Formula; Space group; System; Theory; Result
(11-20)-oriented ordered PbS0.5Se0.5 surface; R-3m; 8.6 Å thick; PBE; "average nearest-neighbor distance 2.792 Å; separation of the film's two opposite outermost atomic planes 6.491 Å; shortest interatomic contact 2.752 Å"
BaClBr; P4/nmm; (100) surface, 12.3 Å film; PBE; "average nearest-neighbor distance 3.109 Å; separation of the film's two opposite outermost atomic planes 12.15 Å; shortest interatomic contact 2.948 Å"
argutite (germania); -; (001) surface, 7.3 Å thick; PBE; "average nearest-neighbor distance 1.851 Å; separation of the film's two opposite outermost atomic planes 6.189 Å; shortest interatomic contact 1.807 Å"
(11-20)-oriented ordered In0.5Ga0.5P0.5Sb0.5 surface; P3m1; 4.3 Å thick; PBE; "average nearest-neighbor distance 2.462 Å; separation of the film's two opposite outermost atomic planes 3.250 Å; shortest interatomic contact 2.324 Å"
Pt2InAs; Pmn21; (100) surface, 7.4 Å film; PBEsol; "average nearest-neighbor distance 2.514 Å; separation of the film's two opposite outermost atomic planes 6.004 Å; shortest interatomic contact 2.438 Å"
(111)-oriented fluorite-type platinum dialuminide surface; -; 3.4 Å thick; PBEsol; "average nearest-neighbor distance 2.481 Å; separation of the film's two opposite outermost atomic planes 1.214 Å; shortest interatomic contact 2.481 Å"
(110)-oriented strontium disilicide surface; I4_1/amd; 6.1 Å thick; LDA; "average nearest-neighbor distance 2.576 Å; separation of the film's two opposite outermost atomic planes 4.690 Å; shortest interatomic contact 2.291 Å"
(100)-oriented niobium dioxide surface; C2/m; 18.4 Å thick; r²SCAN; "average nearest-neighbor distance 1.920 Å; separation of the film's two opposite outermost atomic planes 18.06 Å; shortest interatomic contact 1.778 Å"
(11-20)-oriented ordered AlP0.5As0.25Sb0.25 surface; R3m; 10.1 Å thick; PBE; "average nearest-neighbor distance 2.425 Å; separation of the film's two opposite outermost atomic planes 9.396 Å; shortest interatomic contact 2.323 Å"
Ga2AlAs3 (gallium aluminum arsenide); Cm; (010) surface, 6.0 Å thick; PBEsol; "average nearest-neighbor distance 2.455 Å; separation of the film's two opposite outermost atomic planes 4.506 Å; shortest interatomic contact 2.442 Å"
(010)-oriented ordered Sn0.5Ge0.5N surface; Ima2; 7.8 Å thick; PBE; "average nearest-neighbor distance 1.924 Å; separation of the film's two opposite outermost atomic planes 5.964 Å; shortest interatomic contact 1.748 Å"
CdZnSe2; P3m1; (11-20) surface, 10.5 Å film; PBE; "average nearest-neighbor distance 2.499 Å; separation of the film's two opposite outermost atomic planes 9.004 Å; shortest interatomic contact 2.403 Å"
AgTe2Se; I4/mmm; (100) surface, 8.8 Å film; PBE; "average nearest-neighbor distance 2.831 Å; separation of the film's two opposite outermost atomic planes 5.812 Å; shortest interatomic contact 2.745 Å"
TiSnSSe3; Pm; 2D form, layer count 2; PBE+D3(BJ); "average nearest-neighbor distance 2.540 Å; separation of the outermost nuclei along the surface normal 9.138 Å; avg. interlayer spacing 5.973 Å"
(11-20)-oriented wurtzite indium antimonide surface; -; 6.9 Å thick; PBEsol; "average nearest-neighbor distance 2.813 Å; separation of the film's two opposite outermost atomic planes 5.120 Å; shortest interatomic contact 2.796 Å"
WMoGe2; P-3m1; (10-10) surface, 5.4 Å film; PBEsol; "average nearest-neighbor distance 2.589 Å; separation of the film's two opposite outermost atomic planes 4.779 Å; shortest interatomic contact 2.577 Å"